Calculated properties

revTPSS gives ordered Li₂S₀.₅Se₀.₅(112̄0) (space group R3̄m, #166) (8.3 Å film) an IP of 5.32 eV. DFT (PBE) gives V3MoCo4Si4 (space group P-43m) a density of 6.120 g/cm3, a mean nearest-neighbour distance of 2.356 Å, a cell parameter a of 5.451 Å, a V–neighbour distance averaged over the 4 closest atoms of 2.356 Å and a Mo–neighbour distance averaged over the 4 closest atoms of 2.373 Å. DFT (PBEsol) gives TaTi (space group Pm3̄m, #221) a density of states within about 0.4 eV of the Fermi energy of 1.830 states/eV per atom. r2SCAN meta-GGA predicts that the (100) surface of Si5C3Ge2 (space group C2) (15.3 Å film) has an electron affinity of 4.32 eV. DFT (PBEsol) predicts that a (100) film of CaPd₂As₂ (about 9 Å thick (on the ordered crystal's own axes), with Sb for the outermost As) has a mean nearest-neighbour distance of 2.604 Å, a height difference Δz between the highest and lowest atoms of 7.665 Å and a substituent–host nearest-neighbor distance in the film of 2.560 Å. Stillinger-Weber (force field) gives Zn2CdHgS4 (space group P-42m) a cell volume per atom of 22.2 A^3/atom. LAK gives P on the Ge site in Si₂CGe (space group P3m1, #156) (25% P) a density of states within about 0.4 eV of the Fermi energy of 0.215 states/eV per atom. DFT-LDA gives ScInO₃(0001) (space group R3̄, #148) (9.7 Å film) an IP of 6.66 eV.